First-principles data

With DFT-PBEsol, we obtain for monoclinic ordered Al1.5In0.5S3 in Cm, No. 8 a cell volume per atom of 25.1 Å³/atom.

With HSE12s, we obtain for rhombohedral YRhH6 in R-3m, No. 166 a computed E_g (direct) of 3.080 eV.

With r²SCAN+D3(BJ), we obtain for trigonal Sn4TiS4Se6 in P3m1, No. 156 (+1.5% biaxial strain in the (0001) plane) a lowest optical-branch frequency at the BZ center (negative for an imaginary mode) of 13.27 cm-1.

Calculations on C15 TiCo2 in Fd-3m, No. 227 with HISS+SOC yield a lowest optical-branch frequency at the BZ center (negative for an imaginary mode) of -97.79 cm-1.

Calculations on orthorhombic Ca2Co2BSi in Immm, No. 71 (-1% biaxial strain in the (100) plane) with DFT (LDA) yield a computed band gap E_g of 0.00 eV.

Calculations on trigonal ZrSb2O6F2 in P-3m1, No. 164 with r²SCAN+D3(BJ) yield a crystallographic density D_x of 4.773 g/cc, an average distance from each atom to its closest neighbor of 1.870 angstrom, a lattice constant a of 6.086 angstrom and an avg. NN distance at the Sb site (4 neighbors) of 1.853 angstrom.

Calculations on rhombohedral Ca2Ir3As in R-3m, No. 166 with SevenNet-l3i5 (machine-learned potential) yield a bulk elastic modulus of 113 GPa.

With HSE06+BSE, we obtain for CaGeO3 in Pm-3m (on the lattice of CaSiO3) a refractive index at λ = 589 nm from the Bethe–Salpeter equation of 1.913.

Calculations on AgCuMgSiSe4 in I-4 with DFT (r2SCAN) yield a conduction-band effective mass of 0.16 m_e.

Calculations on Nb2TiSiC4 in P3m1 with PET-OMAD-S (machine-learned potential) yield a lowest optical-branch frequency at the BZ center (negative for an imaginary mode) of 81.42 cm-1.

Calculations on tetragonal Mg2SnGeAs4 in I-4, No. 82 (on the lattice of Cd2SnGeAs4) with DFT (r2SCAN) yield a computed band gap E_g of 0.98 eV.

Calculations on monoclinic BeMn4Se2Te3 in Cm, No. 8 (on the lattice of BeCd4Se2Te3) with hybrid DFT (HSE06) (remark: without LO-TO splitting) yield a top zone-centre optical mode of 430 cm-1.